Q: What does PBEsol at r2SCAN's lattice give for Be on Si's site next to P on Si's site in 4H-SiC [P63mc] (4H polytype, charge -1, Cs symmetry)?
A: The average P–C bond length over 3 bonds to the defect P is 1.807 Å.